Simulation summary

Compound, Case, Theory, Remark, Result
low-density a-InGaZnO4 model with ρ = 5.24 g·cm⁻³, "In atom (bonded to 5 O; 3.12 Å from the defect) at an O vacancy (charge +2; the missing O was bonded to 2 In and 2 Zn; nearest metals Zn at 2.3 Å, Zn at 3.1 Å, In at 3.1 Å and In at 3.2 Å)", DFT (r2SCAN), "such values missed their lab check, which had only other elements; a learned potential made the glass", ¹¹⁵In quadrupolar coupling constant C_Q -282 MHz; electric-field-gradient (EFG) asymmetry η 0.48
amorphous In-Ga-Zn-O (In:Ga:Zn = 10:1:1), "In atom (bonded to 6 O; 3.79 Å from the defect) at an O vacancy holding one H (charge -1; as H on metal; the missing O was bonded to 3 In; nearest metals In at 2.1 Å, In at 2.2 Å, In at 2.3 Å, In at 2.6 Å and In at 3.6 Å)", LAK on r2SCAN geometries, "such values missed their lab check, which had only other elements; a learned potential made the glass; it may ionize in a larger cell; metals trap two of the electrons, and in HSE06 such forms are almost never as stable as charge +1", ¹¹⁵In quadrupolar coupling constant C_Q -315 MHz
amorphous In-Ga-Zn-O (In:Ga:Zn = 3:1:1), "In atom (bonded to 5 O; 2.71 Å from the defect) at interstitial H (charge -1; as a hydroxyl; nearest metals In at 2.7 Å, In at 2.7 Å, In at 2.9 Å, In at 3.0 Å and Ga at 3.0 Å)", HSE06 on r2SCAN geometries, "such values missed their lab check, which had only other elements; a learned potential made the glass; metals trap two of the electrons, and in HSE06 such forms are almost never as stable as charge +1", ¹¹⁵In quadrupolar coupling constant C_Q 281 MHz
amorphous In-Ga-Zn-O (In:Ga:Zn = 3:1:2), "In atom (bonded to 6 O at 2.07 to 2.40 Å), no defects, quench #6", DFT (r2SCAN), "such values missed their lab check, which had only other elements; a learned potential made the glass", ¹¹⁵In quadrupolar coupling constant C_Q 293 MHz; electric-field-gradient (EFG) asymmetry η 0.52
amorphous oxide of In and Ga in the atomic ratio 1:1, "In atom (with a share of the trapped electrons; neighbours O at 2.08, 2.14, 2.17 and 2.50 Å; nearest metal Ga at 2.55 Å; 2.19 Å from the defect) at an O vacancy (charge 0; the missing O was bonded to 1 In and 2 Ga; nearest metals Ga at 1.6 Å, In at 2.2 Å, Ga at 3.1 Å, Ga at 3.7 Å and In at 3.8 Å)", DFT (r2SCAN), "such values missed their lab check, which had only other elements; a learned potential made the glass", ¹¹⁵In quadrupolar coupling constant C_Q -346 MHz; electric-field-gradient (EFG) asymmetry η 0.11
amorphous In-Ga-Zn-O (In:Ga:Zn = 1:3:6), "In atom (bonded to 5 O; 2.80 Å from the defect) at interstitial H (charge -1; as a hydroxyl; nearest metals Zn at 2.4 Å, Zn at 2.4 Å, Zn at 2.6 Å, Ga at 2.7 Å and Ga at 2.8 Å)", DFT (r2SCAN), "such values missed their lab check, which had only other elements; a learned potential made the glass; metals trap two of the electrons, and in HSE06 such forms are almost never as stable as charge +1; includes a lasting rearrangement of the glass", ¹¹⁵In quadrupolar coupling constant C_Q 136 MHz; electric-field-gradient (EFG) asymmetry η 0.55
amorphous In-Ga-Zn-O (In:Ga:Zn = 1:1:2), "In atom (bonded to 4 O; to 5 O without the defect; 2.82 Å from the defect) at an O vacancy (charge +2; the missing O was bonded to 3 In and 1 Zn; nearest metals In at 2.1 Å, In at 2.2 Å, Zn at 2.4 Å, In at 2.8 Å and Zn at 3.5 Å)", LAK on r2SCAN geometries, "such values missed their lab check, which had only other elements; a learned potential made the glass; includes a lasting rearrangement of the glass", ¹¹⁵In quadrupolar coupling constant C_Q -383 MHz
amorphous In2O3, "In atom (bonded to 6 O at 2.08 to 2.46 Å), defect-free, quenched sample 2", r2SCAN with semicore states, "such values missed their lab check, which had only other elements; a learned potential made the glass", ¹¹⁵In quadrupolar coupling constant C_Q 185 MHz
amorphous In-Ga-Zn-O (In:Ga:Zn = 4:1:1), "In atom (bonded to 6 O; 2.87 Å from the defect) at interstitial H (charge +1; as a hydroxyl; nearest metals In at 2.7 Å, In at 2.8 Å, In at 2.9 Å, In at 3.0 Å and In at 3.1 Å)", HSE06 on r2SCAN geometries, "such values missed their lab check, which had only other elements; a learned potential made the glass; includes a lasting rearrangement of the glass", ¹¹⁵In quadrupolar coupling constant C_Q 241 MHz
amorphous In-Ga oxide (In:Ga = 3:1), "In atom (bonded to 5 O; 3.64 Å from the defect) at an O vacancy holding one H (charge -1; as H on metal; the missing O was bonded to 3 In and 1 Ga; nearest metals In at 2.1 Å, Ga at 2.2 Å, In at 2.5 Å, In at 2.7 Å and In at 3.7 Å)", HSE06 on r2SCAN geometries, "such values missed their lab check, which had only other elements; a learned potential made the glass; it may ionize in a larger cell; metals trap two of the electrons, and in HSE06 such forms are almost never as stable as charge +1", ¹¹⁵In quadrupolar coupling constant C_Q 280 MHz
amorphous In-Ga-Zn oxide (In:Ga:Zn = 5:1:3), "In atom (bonded to 5 O at 2.06 to 2.22 Å), defect-free, quenched sample 4", r2SCAN with semicore states, "such values missed their lab check, which had only other elements; a learned potential made the glass; the sign means little, as η is near 1", ¹¹⁵In quadrupolar coupling constant C_Q 297 MHz
amorphous In-Zn oxide (In:Zn = 1:3), "In atom (bonded to 6 O; 3.00 Å from the defect) at interstitial H (charge -1; as a hydroxyl; nearest metals In at 2.4 Å, Zn at 2.5 Å, Zn at 2.6 Å, Zn at 2.8 Å and Zn at 2.9 Å)", LAK on r2SCAN geometries, "such values missed their lab check, which had only other elements; a learned potential made the glass; it may ionize in a larger cell; metals trap two of the electrons, and in HSE06 such forms are almost never as stable as charge +1; includes a lasting rearrangement of the glass", ¹¹⁵In quadrupolar coupling constant C_Q 172 MHz
amorphous oxide of In and Zn in the atomic ratio 1:1, "In atom (bonded to 5 O; to 6 O without the defect; 2.31 Å from the defect) at an O vacancy (charge 0; the missing O was bonded to 1 In and 3 Zn; nearest metals Zn at 1.4 Å, Zn at 1.8 Å, Zn at 1.9 Å, In at 2.3 Å and Zn at 3.0 Å)", LAK on r2SCAN geometries, "such values missed their lab check, which had only other elements; a learned potential made the glass; the sign means little, as η is near 1", ¹¹⁵In quadrupolar coupling constant C_Q 161 MHz
amorphous In-Ga-Zn oxide (In:Ga:Zn = 4:2:3), "In atom (bonded to 5 O; 3.26 Å from the defect) at an O vacancy holding two H (charge +2; as one H on metal and a hydroxyl; the missing O was bonded to 4 In; nearest metals In at 2.1 Å, In at 2.3 Å, In at 2.6 Å, In at 2.6 Å and In at 3.3 Å)", HSE06 on r2SCAN geometries, "such values missed their lab check, which had only other elements; a learned potential made the glass", ¹¹⁵In quadrupolar coupling constant C_Q -131 MHz
amorphous oxide of In and Zn in the atomic ratio 1:5, "In atom (bonded to 5 O at 2.08 to 2.30 Å), no defects, quench #1", LAK on r2SCAN geometries, "such values missed their lab check, which had only other elements; a learned potential made the glass", ¹¹⁵In quadrupolar coupling constant C_Q 112 MHz
amorphous In-Ga-Zn-O (In:Ga:Zn = 2:2:1), "In atom (bonded to 5 O at 2.05 to 2.32 Å), no defects, quench #4", LAK on r2SCAN geometries, "such values missed their lab check, which had only other elements; a learned potential made the glass", ¹¹⁵In quadrupolar coupling constant C_Q -278 MHz
amorphous In-Ga-Zn-O (In:Ga:Zn = 2:1:1), "In atom (with a share of the trapped electrons; neighbours O at 2.23, 2.23, 2.23 and 2.25 Å; nearest metal Zn at 2.68 Å; 2.15 Å from the defect) at an O vacancy holding one H (charge -1; as H on metal; the missing O was bonded to 2 In and 2 Zn; nearest metals Zn at 1.5 Å, In at 2.1 Å, In at 2.2 Å, Zn at 2.4 Å and In at 3.4 Å)", LAK on r2SCAN geometries, "such values missed their lab check, which had only other elements; a learned potential made the glass; it may ionize in a larger cell; metals trap two of the electrons, and in HSE06 such forms are almost never as stable as charge +1", ¹¹⁵In quadrupolar coupling constant C_Q 327 MHz; electric-field-gradient (EFG) asymmetry η 0.78